First-principles data

compound	case	method	remark	sulfur 2p3/2 core-electron binding energy (ref. Si0.75Ge0.25 VBM, single-line experimental calibration) [eV]
HfO2/SiO2/strained-Si0.75Ge0.25(001) stack (Si in-plane lattice parameter)	added S atom (bonded to 1 Si at 2.06 Å and 1 Ge at 2.31 Å with an angle of 96°; 0.1 Å into the Si0.75Ge0.25 from the Si0.75Ge0.25/SiO2 interface at the channel's upper face) at a Si dangling bond (backed by one Ge, one O and one Si) with added S (charge +1; at the Si0.75Ge0.25/SiO2 interface at the channel's upper face) in a stack	HSE06 ΔSCF	atoms' shifts narrowly missed their lab check; one small model of the interface; the alloy is an ordered stand-in; the defect has rebonded away from its first site	161.83